Simulation summary

Hf2TaCN2 (space group I4/mmm) by r2SCAN-L => average DOS within approximately ±0.2 eV of the Fermi level 0.267 states/eV per atom
CrN (space group P-62m) by DFT (r2SCAN) => average DOS within approximately ±0.2 eV of the Fermi level 0.418 states/eV per atom, spin polarization near the Fermi level 59.82 %, largest local spin magnetic moment μ_spin 1.382 μB; vs observed: CrN (phase not stated): ordered moment = 2.36 μB (for Cr, 4.2 K, low-temperature distorted phase, neutron diffraction)
Ca₂Pt₃Au (space group R3̄m) by vdW-DF-C09 => average DOS within approximately ±0.2 eV of the Fermi level 0.576 states/eV per atom
ZnY₃N (space group Pmmm), on the lattice of MgY3N by WC => average DOS within approximately ±0.2 eV of the Fermi level 0.805 states/eV per atom
IrPt₃ (space group P4/mmm) by DFT (PBEsol) => average DOS within approximately ±0.2 eV of the Fermi level 1.619 states/eV per atom, free-carrier plasma energy averaged over all directions 7.274 eV, intraband plasma energy for polarisation parallel to the basal plane 7.549 eV, intraband plasma energy for polarisation parallel to the c axis 6.689 eV, mean ρ0 × λ over crystal directions 4.489 10⁻¹⁶ Ω m², basal-plane resistivity scaling figure of merit (ρ0λ) 4.184 10⁻¹⁶ Ω m²
ditantalum silicide (Ta₂Si) (space group I4/mcm) by r2SCAN+SOC => average DOS within approximately ±0.2 eV of the Fermi level 0.404 states/eV per atom
RuIrGa₂ (space group Fm3̄m) by DFT (r2SCAN) => average DOS within approximately ±0.2 eV of the Fermi level 0.272 states/eV per atom, free-carrier plasma energy averaged over all directions 6.670 eV, mean ρ0 × λ over crystal directions 10.94 10⁻¹⁶ Ω m²
GdTeSe₂O (space group P4/nmm) by DFT (PBEsol) => average DOS within approximately ±0.2 eV of the Fermi level 0.145 states/eV per atom, spin polarization near the Fermi level -1.08 %, largest local spin magnetic moment μ_spin 6.783 μB
cubic perovskite lanthanum iron oxide by r2SCAN+rVV10 => average DOS within approximately ±0.2 eV of the Fermi level 0.309 states/eV per atom, spin polarization near the Fermi level -37.44 %, largest local spin magnetic moment μ_spin 3.479 μB; vs observed: LaFeO3 (Pnma): ordered moment = 4.6 μB (for Fe)
TiTa₃Si₂ (space group Fmm2) by DFT (LDA) => average DOS within approximately ±0.2 eV of the Fermi level 0.628 states/eV per atom
PdCd (space group Pm-3m) by hybrid DFT (HSE06) => average DOS within approximately ±0.2 eV of the Fermi level 0.347 states/eV per atom
Ag₂AuIn (space group P4/mmm) by LDA (VWN) => average DOS within approximately ±0.2 eV of the Fermi level 0.286 states/eV per atom, Fermi-surface average of vF 11.74 10⁵ m/s
RuWO₅ (space group I4mm) by OFR2 => average DOS within approximately ±0.2 eV of the Fermi level 0.488 states/eV per atom, spin polarization near the Fermi level -24.48 %, largest local spin magnetic moment μ_spin 0.665 μB
zinc silicon diarsenide (ZnSiAs₂) (space group R3m), at 6 GPa by SCAN => average DOS within approximately ±0.2 eV of the Fermi level 0.112 states/eV per atom
V4InSiC2 (space group P-6m2) by DFT (r2SCAN) => average DOS within approximately ±0.2 eV of the Fermi level 0.597 states/eV per atom
ZrAuCu₂ (space group Pmm2), on the lattice of ZrAuAg2 by optB88-vdW => average DOS within approximately ±0.2 eV of the Fermi level 0.615 states/eV per atom, Fermi-surface average of vF 4.397 10⁵ m/s
CaRuZn₂ (space group P4/mmm) by optB88-vdW => average DOS within approximately ±0.2 eV of the Fermi level 0.495 states/eV per atom, Fermi-surface average of vF 2.937 10⁵ m/s
Sn₆SiC (space group P3m1), +0.75% biaxial strain in the (0001) plane by hybrid DFT (HSE06) => average DOS within approximately ±0.2 eV of the Fermi level 0.185 states/eV per atom, strain energy 1.074 meV/atom, average in-plane stress (tensile positive) 0.795 GPa
Ti₃VC₂Sn₂ (space group P3m1) by r2SCAN+D3(BJ)+SOC => average DOS within approximately ±0.2 eV of the Fermi level 0.541 states/eV per atom
Zr₃PdZn₂ (space group P4mm) by hybrid DFT (HSE06) => average DOS within approximately ±0.2 eV of the Fermi level 0.557 states/eV per atom
Ti₃TaSn₂ (space group P3̄m1) by DFT (PBEsol) => average DOS within approximately ±0.2 eV of the Fermi level 0.748 states/eV per atom, shear modulus (VRH average) 56.01 GPa, Young's modulus E in the Hill approximation 148.1 GPa, second-order elastic constant C11 220.2 GPa, second-order elastic constant C12 115.0 GPa, second-order elastic constant C13 82.49 GPa
Cu₂ZnGeSe₂Te₂ (space group Fmm2) by TM => average DOS within approximately ±0.2 eV of the Fermi level 0.094 states/eV per atom
AgInSe2 (space group R-3m) by r2SCAN-L => average DOS within approximately ±0.2 eV of the Fermi level 0.246 states/eV per atom, Fermi-surface average of vF 3.340 10⁵ m/s
WC-type ruthenium monoboride by optB88-vdW => average DOS within approximately ±0.2 eV of the Fermi level 0.281 states/eV per atom, Fermi-surface average of vF 6.582 10⁵ m/s
BaCdSn (space group P63/mmc) by DFT (PBEsol) => average DOS within approximately ±0.2 eV of the Fermi level 0.173 states/eV per atom, shear modulus (VRH average) 23.37 GPa, Young's modulus E in the Hill approximation 57.05 GPa, second-order elastic constant C11 89.76 GPa, second-order elastic constant C12 24.09 GPa, second-order elastic constant C13 24.21 GPa
Hf₂Pd₃Ag (space group P4mm), -0.5% uniaxial strain along [001] by hybrid DFT (HSE06) => average DOS within approximately ±0.2 eV of the Fermi level 0.270 states/eV per atom, strain energy 0.248 meV/atom, σ (uniaxial, tension positive) -0.975 GPa
La₃FeBi (space group R3m), -1% biaxial strain in the (0001) plane by DFT (r2SCAN) => average DOS within approximately ±0.2 eV of the Fermi level 0.799 states/eV per atom, strain energy 2.165 meV/atom, average in-plane stress (tensile positive) -1.169 GPa
CaRh₃InGe (space group P6̄m2) by N12 => average DOS within approximately ±0.2 eV of the Fermi level 0.566 states/eV per atom
TaFeIrAl (space group F4̄3m) by DFT (r2SCAN) => average DOS within approximately ±0.2 eV of the Fermi level 0.314 states/eV per atom, Fermi-surface average of vF 3.874 10⁵ m/s, spin polarization near the Fermi level 93.49 %, largest local spin magnetic moment μ_spin 1.352 μB
Cr₂Ta₂C₃ (space group C2/m), +1% biaxial strain in the (010) plane by DFT (LDA) => average DOS within approximately ±0.2 eV of the Fermi level 0.490 states/eV per atom
TiGe (space group Pnma) by DFT (LDA) => average DOS within approximately ±0.2 eV of the Fermi level 0.295 states/eV per atom
BaSrGa₂Al₂ (space group P4mm) by DFT (LDA) (remark: doubtful) => average DOS within approximately ±0.2 eV of the Fermi level 0.221 states/eV per atom